Calculations on BaCaPd2In2 (P-3m1) with r²SCAN yield an Im ε_inter at ħω = 3 eV of 6.3 and an Im ε_inter at ħω = 5 eV of 3.6.
Calculations on Ir6ZnGa5 (Cmmm) with r²SCAN yield an Ir–Ga nearest-neighbor distance of 2.59 Å and an Ir–Zn nearest-neighbor distance of 2.63 Å.
Calculations on K2NaRhH6 (#164) with r²SCAN yield an absolute value of the nuclear quadrupole coupling constant of sodium of 8.70 MHz, a position of the highest-frequency peak in the sodium NQR spectrum of 4.35 MHz, a principal EFG component Vzz at the Rh site of 2.84 ×10²¹ V/m², a rhodium electric field gradient (EFG) asymmetry parameter of 0.00, a principal EFG component Vzz at the H site of 0.97 ×10²¹ V/m² and a hydrogen electric field gradient (EFG) asymmetry parameter of 0.14.
Calculations on ZrZnGa (#62) with r²SCAN yield a (ρλ)_max (worst transport axis) of 32.2 ×10⁻¹⁶ Ω m².
With r²SCAN, we obtain for Bi2OF4 (#15) a bulk-to-shear modulus ratio of 1.86, a longitudinal sound velocity of 3.27 km s⁻¹, a shear-wave speed cs of 1.83 km s⁻¹, a Debye velocity of 2.04 km s⁻¹, a Debye temperature TD of 251 K and an amorphous limit of the lattice thermal conductivity of 0.66 W/mK.
Calculations on CdZnO2 (R3m) with r²SCAN yield an effective mass of electrons in the (001) plane of 0.12 mₑ and an electron effective mass along the c axis of 0.11 mₑ.
With r²SCAN, we obtain for Sc9Ga3O2 (#164) a net magnetization of 0.17 T and a spin polarisation P(EF) of 14 %.
With r²SCAN, we obtain for La2Mg3Sn2 (#12) a Mg–Sn nearest-neighbor distance of 2.93 Å, a minimum Mg–Mg interatomic distance of 3.05 Å and a La–Sn nearest-neighbor distance of 3.34 Å.